Compound; Symmetry; Functional; Theoretical absorption threshold measured from the band-gap energy [eV]; Photon energy at which the direct absorption coefficient reaches 10 μm⁻¹ [eV]; Linear absorption coefficient (direct transitions, 589 nm) [per μm]; Limiting efficiency of a 0.5-micrometre-thick solar cell based on the direct absorption spectrum [%]
Sr5Al2Sb6; Pnma; r2SCAN+rVV10 shifted to the HSE06 gap; 0.29; 1.91; 17; 24.2